Nb2TiVO8 (niobium titanium vanadium oxide) [Cmmm, No. 65]; GGA-PBEsol; formation enthalpy: -2.71 eV per atom